DFT results

Crystal & Symmetry & Case & Functional & E_vac − E_F [eV] \\
\hline
V4Au2CN (10-10) & P-3m1, no. 164 & 5.0 Å thick film & PBEsol+SOC & 3.85 \\